We ran HSE06 on r2SCAN geometries on an In atom (bonded to 6 O at 2.07 to 2.54 Å) in amorphous indium gallium zinc oxide with an atomic ratio of In:Ga:Zn = 3:2:1 (defect-free, quenched sample 4) (remark: such values missed their lab check, which had only other elements; a learned potential made the glass) and found that its quadrupole coupling C_Q of ¹¹⁵In is -196 MHz.